Computed values

Formula, Symmetry, Case, Theory, Remark, Result
NaSbO2, P4mm, -2% biaxial strain in the (110) plane, HSE06@PBE, "doubtful: the k-points may have missed a band edge, or a crossing of bands", theoretical band gap 1.7 eV
MgSc₂V₂Cd, "Cmmm, orthorhombic", +1.6% biaxial strain in the (001) plane, DFT (PBEsol), -, lattice parameter along the a axis 3.851 Å; unit-cell edge length b 14.22 Å; lattice parameter c 4.131 Å; ρ 4.822 g/cc; avg. NN distance rNN 2.742 Å; minimum first-shell distance around V 2.562 Å